We ran transition-state theory on optB88-vdW//r²SCAN+rVV10 on MoO2Cl2 adsorbed on a full inhibitor layer of 2,2,6,6-tetramethyl-3,5-heptanedione (enol) (bound by Hthd + OH* → C11H19O2* + H2O; 1.4 per nm²) on amorphous SiO2 surface with an OH density of 4.1 nm⁻² (1.45 nm² cell) (remark: not checked against measurements; one patch of a glass that a learned potential made; the reference layer relaxed to a lower form; the slab has a lower form; with estimated vibrations) and found that its Arrhenius activation energy of molecular desorption (400 °C) is 0.67 eV, its log10 of the rate constant of molecular desorption in s⁻¹ (250 °C) is 11.1 and its log10 of the rate constant of molecular desorption in s⁻¹ (400 °C) is 12.6.
We ran rev-vdW-DF2 on the reaction Mo(PhEt)2* → Mo(PhEt)* + PhEt* on Mo(110) precovered with 4.6 H per nm² (1.75 nm² cell, PhEt: ethylbenzene) (remark: this method missed its lab check on clean surfaces' barriers; the path may rise further; any barrier to entering the layer is left out; only an estimate, as no saddle converged) and found that its energy of the transition state relative to the gas-phase reactant is -0.84 eV.